Calculated properties

AuSb (P63/mmc, hexagonal) by r2SCAN => Im ε_inter at ħω = 0.5 eV 40, Im ε_inter at ħω = 0.75 eV 40, Im ε_inter at ħω = 1 eV 23, Im ε_inter at ħω = 1.25 eV 16, Im ε_inter at ħω = 1.5 eV 17, Im ε_inter at ħω = 2 eV 17
RbPt2F11 (Ibam) by r2SCAN => formation energy per atom -1.66 eV per atom
NiVSe4 (Cm) by r2SCAN+rVV10 (remark: metallic, and in good metals electrons carry most of the heat) => bulk-to-shear modulus ratio 2.26, speed of sound (longitudinal) 3.32 km/s, shear sound velocity 1.75 km/s, average sound velocity 1.96 km/s, Debye characteristic temperature 216 K, minimum phonon thermal conductivity 0.52 W/m-K
MgAl5S8 (F-43m, cubic) by r2SCAN => DOS at E_F 0.17 per eV per atom
TaVRu (P4/nmm) by r2SCAN => volume-normalized absorption cross section of a small nanosphere in water (400–700 nm) 8.1 μm²/μm³, volume-normalized absorption cross section of a small nanosphere in water (700–1350 nm) 3.6 μm²/μm³
DyBi (Fm-3m, cubic) by r2SCAN+rVV10 => DOS at E_F 0.12 per eV per atom
Ca2Rh3 (Cmce, orthorhombic) by r2SCAN => DOS at E_F 0.60 per eV per atom
Y2PdAu (P4/mmm, tetragonal) by r2SCAN => optical reflectivity R at 450 nm 28 %, optical reflectivity R at 550 nm 36 %, optical reflectivity R at 633 nm 58 %, optical reflectivity R at 650 nm 63 %